Simulation summary

baddeleyite (ZrO2), Ga–Sc defect pair (Ga_Zr–Sc_Zr), charge -1, spin 1/2, about C1 symmetry, nucleus: Zr with 7 O at 2.05 to 2.28 Å, 2.28 Å from the atom with the most spin
functional: PBEsol on HSE06 geometries
remark: this charge is never the stable one; the isotropic part lacks core polarization
anisotropic component (A∥ − A_iso)/2 of the ⁹¹Zr hyperfine tensor: 0.44 MHz